Calculated properties

formula  symmetry  system  functional  remark  result
anatase TiO2 with 1 Ti replaced by Zr in a supercell of 8 formula units  -  stress-free, space group P-42m, the ideal anatase cell's axes a ≤ b, single domain at 0 K and fixed strain  DFT (PBEsol)  the same calculation in r2SCAN+rVV10 missed its lab check  ⟨εs⟩ 71.9; static dielectric constant along a 94.2; zero-frequency dielectric constant for E ∥ b 94.2; static εr along c 27.3
non-crystalline SiOCN with 11 atom % H (represented by Si40O40N18C10H14)  -  reaction Si-N + HCl → Si-Cl + H-N of one molecule with one Si-N bond, at one 1.69 Å bond picked for a low transition state, with the attacked Si bonded to 2 O and 2 N, and the leaving N to 1 H and 2 Si at angles of 117° and 135° to the bond, before the molecule comes  r2SCAN+rVV10  the glass is a bond-switching model  attacked-Si Bader charge 3.18 e; QTAIM charge of the leaving N atom -1.97 e
silicon in place of an titanium atom in amorphous TiN  -  mean over sites  RPBE on r2SCAN geometries  not checked against measurements; a learned potential made the glass; sites were chosen for an easy hop of the host's atom  binding energy to a neighboring Ti vacancy (positive = attractive) 0.38 eV; Em (hop into adjacent Ti vacancy) 0.87 eV; ΔQ relative to Ti self-diffusion (ΔEm − Eb, vacancy mechanism, Eb > 0 for attraction) -0.65 eV
copper impurity at the (10-13)[1-210] symmetric tilt boundary in hexagonal close-packed ruthenium  -  one solute atom per 0.67 nm²  r2SCAN meta-GGA  not checked against measurements; the host has moments that may be an artifact  E(solute at its as-cleaved free-surface site) − E(solute on a substitutional site in bulk Ru) -1.18 eV
AlH* dissociation to Al* and H* on the Cu(111) surface  -  -  harmonic transition-state theory on rev-vdW-DF2  this method missed its lab check on barriers  200 °C forward rate constant, log10(k/s⁻¹) 7.4; 300 °C forward rate constant, log10(k/s⁻¹) 8.4; 400 °C forward rate constant, log10(k/s⁻¹) 9.1; lg(k_rev/s⁻¹) at 300 °C, site-normalised, unit coverages 10.7
clean (0001) surface of titanium  -  etch step NF3(g) → 3 F (each on 3 Ti) + N (on 3 Ti) (NF3 breaking its N-F bond), 1.19 nm² cell  transition-state theory on r2SCAN+rVV10  not checked against measurements; r2SCAN+rVV10's magnetism here may be an artefact  lg(r/s⁻¹) per free surface site at 600 °C, starting from the gas at a pressure of 1 Torr 4.3
NH2/NH-terminated β-Si3N4(0001) (6.0 NH2 nm⁻², 6.0 NH nm⁻²)  -  band of the symmetric N-H stretch of NH2 bonded to Hf and Si (one mode per cell) at the reacting site after the step N-H* + Hf(NEtMe)4 → N-Hf(NEtMe)3* + HNEtMe, 1.5 nm² cell  rev-vdW-DF2  not checked against measurements; the product may have lower forms  infrared intensity I⊥ (per cell, field perpendicular to the surface plane) 0.0 km/mol
O interstitial in amorphous In-Ga-Zn-O (In:Ga:Zn = 2:1:2)  -  at a site where it rests at charge 0 as a peroxide ion, with O bonded to Zn at 2.00 Å, In at 2.14 Å, and O bonded to Zn at 1.93 Å, In at 2.27 Å, Fermi level at the conduction band minimum, against ½O2  HSE06 hybrid DFT  a learned potential made the glass; not checked against measurements, and a related check on crystals missed; one site in one model  formation energy in charge state 0 0.65 eV; formation energy in charge state -2 -0.05 eV
TaNI(ads) on nitrogen-terminated ε-TaN(10-11)  -  -  r2SCAN+rVV10//rev-vdW-DF2  the same calculation in rev-vdW-DF2 missed its lab check  formation energy (reference phases: Ta(s), HI(g), NH3(g), H2(g)) -3.16 eV
V_O in a-In-Ga-Zn-O (In:Ga:Zn = 2:1:1)  -  171-atom sample no. 2  r2SCAN + transition-state theory  a learned potential made the glass; not checked against measurements; corrected for the glass's own relaxation  activation energy Ea for diffusion of the defect with charge +2 between 100 and 400 °C 1.15 eV; log10 of the diffusion pre-exponential factor D0 in cm²/s, charge state +2, 100 to 400 °C -2.2
intermediate of the gas-phase oxidative addition Ru(acac)2(CO) + H2 → RuH2(acac)2(CO)  -  singlet, with both the old and the new bonds; acac: acetylacetonate  PBE0-D3(BJ)//ωB97X-D3(BJ)  not checked against measurements  relative enthalpy at 298 K (vs. separated reactants) -49.2 kJ/mol
6-atom Rh cluster on TiN(111) terminated by a complete NH layer at the positions of the next N layer  -  unreacted with the surface  r2SCAN+rVV10  this method missed its lab check; a lower flat form between the capping groups may have been missed; rests on an intact structure that is metastable against reacting with the surface; an idealized termination  energy of the heaped or upright form less the flat-lying form -2.54 eV
gaseous trichlorooxovanadium (VOCl3)  -  V atom (bonded to O and 3 Cl), isolated molecule  PBEsol ΔSCF on r2SCAN+rVV10 geometries  its lab check passed, but lacked some of these elements; its calibration, in a metal, may not carry over; less sure for a transition metal in a compound  V 2p3/2 core-electron binding energy (CEBE) relative to vacuum after calibration to a single measured line 523.92 eV
aqueous conversion of [CeF5(H2O)2]⁻ (pentagonal bipyramidal, singlet) to [CeF5(H2O)]⁻ (octahedral, singlet)  -  balanced by liquid water  PBE0-D3(BJ)/SMD//B3LYP-D4 with no outer waters  not checked against measurements  standard Gibbs energy change (ΔG°, 25 °C) -15.7 kJ/mol
NiAl  Pm-3m  free-standing 1.29 nm thick (100) film, 9 atomic layers, both faces Al-terminated, with 6.1 F atoms/nm² adsorbed in an ordered layer on the top face, 300 K, current along [011]  PBEsol on rescaled r2SCAN geometries  not checked against measurements  ballistic Landauer conductance per width 16.2 G₀/nm; Sharvin conductance per unit cross section GSh/A 0.974 ×10¹⁵ S/m²; ballistic conductance per unit area relative to bulk 0.944; CRTA conductivity divided by the bulk value at identical τ 0.853; fraction of the adsorbate-free film's ballistic conductance along the same lattice direction 1.00
α-cristobalite SiO2(101) surface with 4.9 single silanol groups per nm²  -  gain peak (mostly the Si-H stretch of SiH2 bonded to two O; the higher in wavenumber of 2 such) in the infrared difference spectrum (after less before, reacting groups only, field normal to the surface, 20 cm-1 line width) of the step O-SiH2I* + H2O → O-SiH2(OH)* + HI (earlier: SiH2I2 binds at O-H and loses I as HI), 1.6 nm² cell  r2SCAN+rVV10  such values missed their lab check in r2SCAN+rVV10; the product may have lower forms  vibrational frequency in the harmonic approximation 2261 cm⁻¹
gaseous trimethyl(trimethylphosphine)gold (AuMe3(PMe3))  -  P atom (bonded to 3 C and Au), isolated molecule  PBEsol ΔSCF on r2SCAN+rVV10 geometries  its lab check passed, but lacked some of these elements  P 2p3/2 core-electron binding energy (CEBE) relative to vacuum after calibration to a single measured line 136.86 eV; P 2p3/2 CLS relative to P coordinated to 3 H in an isolated PH3 molecule -0.18 eV
sinoite (Si2N2O)  -  point defect N_O, charge 0, spin 1/2, about Cs symmetry, nucleus: N with 3 Si at 1.72 Å, 2.65 Å from the atom with the most spin, mean of 2 alike  HSE06 hybrid DFT  -  ¹⁴N HFC principal value Aii (lowest in magnitude) 5.56 MHz; principal component of A(¹⁴N) with the second-largest magnitude 5.65 MHz; largest-magnitude principal value of the ¹⁴N hyperfine tensor 14.5 MHz; core-polarization contribution to the ¹⁴N isotropic hyperfine coupling constant -2.69 MHz
O-covered Ir(111) (0.25 ML, fcc sites, 2×2)  -  Si atom (bonded to 3 H and N; one of 3 alike) of intact adsorbed trisilylamine, coverage 0.98 per nm²  r2SCAN+rVV10  at best metastable, as a reacted form is lower  distance from Si to its nearest bonded H neighbour 1.47 Å; maximum Si–H bond length 1.49 Å; bond distance R(Si–N) 1.81 Å; height relative to the topmost heavy atom of the surface before adsorption 2.0 Å
B-substituted AlN in the rocksalt structure (B cation-site fraction 20.8%)  -  stress-free, one quasi-random Al38B10N48 cell  DFT-LDA  the same calculation in HSE06 missed its lab check  calculated energy gap (counting any defect levels) 2.83 eV
amorphous In-Ga-Zn-O (In:Ga:Zn = 3:1:1)  -  O atom (bonded to 3 In and 1 Zn; 3.36 Å from the defect) at interstitial H (charge -1; as H on metal; nearest metals In at 1.9 Å, In at 2.1 Å, In at 2.9 Å, In at 3.2 Å and In at 3.7 Å)  HSE06 on r2SCAN geometries  such values missed their lab check; a learned potential made the glass; usually not the lowest form at this charge; includes a lasting rearrangement of the glass  ¹⁷O quadrupolar coupling constant C_Q -2.56 MHz
gaseous GaH(OMe)2  -  name: hydridodimethoxogallium  r2SCAN-D4//ωB97X-D3(BJ)  not checked against measurements  ionization energy without geometry relaxation 9.27 eV; AIE (cation rearranges) 8.71 eV; adiabatic electron affinity EA_ad 0.52 eV; vertical detachment energy of the anion 1.58 eV
CH2C(C)CH2* → CH2CCH2* + C* on the Al-terminated θ-CuAl2 (001) surface  -  -  harmonic transition-state theory on rev-vdW-DF2  this method missed its lab check on barriers; the surface itself rearranges; the saddle has no imaginary mode on a rigid slab; a much lower path may exist  200 °C forward rate constant, log10(k/s⁻¹) -5.3; 300 °C forward rate constant, log10(k/s⁻¹) -2.0; 400 °C forward rate constant, log10(k/s⁻¹) 0.2
clean Si(001)-(2×1) under +3.0% biaxial strain  -  reaction Pb (adatom) + Si (top layer) → Pb (top layer) + Si (adatom) (an adatom's exchange into the top layer), 2.51 nm² cell  rev-vdW-DF2//r2SCAN+rVV10  not checked against measurements  reaction energy 0.30 eV
the aqueous oxidation of the Si-H bond of Si(OH)3-H by HO2⁻  -  3 further explicit waters, etchant at 1 mol/L, multistep oxidation  LC-ωPBE-D3(BJ)/SMD//B3LYP-D4  this method missed its lab check  overall free-energy barrier ΔG‡ (25 °C, largest climb from the reactants or any earlier minimum) 85.4 kJ/mol; log10 of the Eyring rate constant per bond (s⁻¹) at 25 °C and 1 M etchant -2.2
wurtzite GaN  No. 186  V_Ga–H_i, net spin 1 μB at charge +1 and 2 μB at charge 0  DD-r2SCAN  the spin is unsure; may be a broken-symmetry spin state; such values missed their lab check  0 K emission peak width (FWHM) for capture of a CBM electron by the +1 charge state 0.31 eV
borophosphosilicate glass with a 3:2:14 molar ratio of boron to phosphorus to silicon (model composition Si28B6P4O75)  -  one N2 molecule, at one cell's lowest site, centred 2.82 Å from the nearest atom of the undisturbed glass, closest contact N to O 2.91 Å  PBE0-D3(BJ) on r2SCAN+rVV10 geometries  not checked against measurements; the glass is a bond-switching model  solution energy (relative to the free gas, negative if bound) -0.16 eV
low-density amorphous structure of InGaZnO4 at 5.53 grams per cubic centimetre  -  O atom (neighbours Zn at 1.95 Å (which has 4 O), Zn at 1.95 Å (4 O), Zn at 2.02 Å (4 O), Zn at 2.04 Å (4 O); 3.45 Å from the defect) at an O vacancy (charge 0; the missing O was bonded to 1 In, 1 Ga and 1 Zn; nearest metals Zn at 1.4 Å, Ga at 1.7 Å, In at 1.9 Å, Zn at 2.8 Å and Zn at 3.4 Å), 1 eV broadening, energy scale calibrated to ZnO's measured peak  LAK with a full core hole on r2SCAN geometries  such values missed their lab check; a learned potential made the glass  onset energy of the oxygen K-edge NEXAFS spectrum at the 0.25 Mb level 532.00 eV; O K-edge XAS centroid (528–548 eV) 538.56 eV; photon energy of the 1st of 4 absorption maxima at the oxygen K edge 533.9 eV; photon energy of O K-edge absorption peak 2 of 4 536.6 eV; O K-edge photoabsorption peak location (no. 3 of 4) 539.0 eV; O K-edge XANES peak energy (peak 4 of 4) 544.1 eV
manganese segregated at the Cu(111)∥Al-terminated wz-AlN(0001) coincidence interface  -  one solute atom per 0.72 nm², matched at 13:9 surface cells, rotated by 13.9°, AlN strained by -2.2% and -2.2%  RPBE  not checked against measurements; an idealized interface, with no sites tried inside the AlN  segregation energy at the preferred site with respect to the substitutional position in bulk Cu (negative = exothermic) -0.07 eV
the aqueous cleavage of the Si-O bond of Si(OH)3-OSiH3 (a cluster model of SiO2) by HF2⁻  -  4 further explicit waters, etchant at 1 mol/L, associative path  ωB97M-V/SMD//B3LYP-D4  this method missed its lab check  overall free-energy barrier ΔG‡ (25 °C, largest climb from the reactants or any earlier minimum) 51.3 kJ/mol; log10 of the Eyring rate constant per bond (s⁻¹) at 25 °C and 1 M etchant 3.8; Eyring log(k2/M⁻¹ s⁻¹) per bond at 25 °C and infinite dilution 3.8
a free-standing (111) film of 5 cation layers cut from polar orthorhombic (Pca21) HfO2  -  polar axis c, with 4 × (O replaced by NH) on each face per 45 Å² cell  one-shot HSE06 on r2SCAN+rVV10 orbitals and geometries  this method missed its lab check; sensitive to the arrangement of H; the k-mesh can miss a band edge  ionisation energy I from bulk Ev at the surface with positive bound charge 5.55 eV; ionization energy from the bulk VBM at the negative polar surface 7.17 eV
Ga dangling bond with two As and one O back-bond near the Al2O3/cation-terminated In0.5Ga0.5As(001) interface  -  0.3 Å into the In0.5Ga0.5As from interface 2, the lower cation-terminated (001) face of In0.5Ga0.5As against Al2O3  TASK  one site in one model; one charge is only metastable; its depth differs with its charge; the same calculation in HSE06 failed its lab check on Si and SiC  ε(+1/-1) − E_VBM, In0.5Ga0.5As 1.03 eV; ε(0/-1) − E_VBM, In0.5Ga0.5As 1.01 eV